First-principles data

Formula, Symmetry, Method, Remark, Result
YMnPb, P63/mmc, HISS, without LO-TO splitting, highest optical phonon frequency at Γ 185 cm-1
Ga2Al3P2N3, R3m, DFT-PBEsol, -, bulk modulus B 123 GPa